Simulation summary

Task: estimate the LAK on r2SCAN geometries result for Ge:O (Fd-3m, [O] = 3.4×10²⁰ cm⁻³, 0.781% of Ge sites) (periodic array of neutral dopants, at the undoped r2SCAN lattice, site symmetry mm2, no spin-orbit coupling, conduction band edge taken at L) (remark: not checked against measurements; another form is close in energy, and other methods may prefer it; its carriers are neither clearly free nor bound).
Answer: shift on doping of the fourth-lowest level into which the valence band edge splits 0.431 eV and spectral weight of the fourth-lowest level into which the valence band edge splits 11 %